First-principles data

Formula; System; Functional; Remark; Reaction energy from total electronic energies [eV]; Gibbs free energy change at 200 °C for gaseous reactants and products each at 1 bar [eV]; Gibbs free energy change at 300 °C for gaseous reactants and products each at 1 bar [eV]; Gibbs free energy change at 400 °C for gaseous reactants and products each at 1 bar [eV]
reaction Ti(N(CH3)2)3Cp(g) + 2 SiH3CH3(g) → TiSi2(s) + 3 CH3NCH2(g) + 7/3 CH3CCH(g) + 16/3 H2(g); -; rev-vdW-DF2; this method missed its lab check, putting depositions too far uphill; 8.67; 2.64; 1.58; 0.51
reaction Ir(C2H4)2(acac)(g) + 7/2 O2(g) → Ir(s) + 9 CO(g) + 15/2 H2(g); acac: acetylacetonate; rev-vdW-DF2; this method missed its lab check, putting depositions too far uphill; -2.73; -12.64; -14.31; -16.00